Calculated properties

Formula  System  Functional  Remark  Theoretical Ē(third-lowest majority-spin in-gap impurity band) − E_VBM [eV]  Theoretical bottom of the third-lowest majority-spin impurity band in the gap (above the valence band edge) [eV]  Theoretical top of the third-lowest majority-spin impurity band in the gap (above the valence band edge) [eV]  Electron filling of the third-lowest in-gap impurity band in the majority-spin channel [%]  Share on Mn of the third-lowest majority-spin impurity band in the gap [%]  Share on Mn's neighbors of the third-lowest majority-spin impurity band in the gap [%]
InGaZnO4:Mn (R3m, 11.1% substitution on the Zn site, [Mn] = 1.4×10²¹ cm⁻³)  crystal with Ga and Zn in separate layers, periodic array of neutral dopants, at the undoped r2SCAN lattice, no spin-orbit coupling  TASK on r²SCAN geometries  not checked against measurements; the valence band edge is ill-defined  1.53  1.50  1.55  100  69  19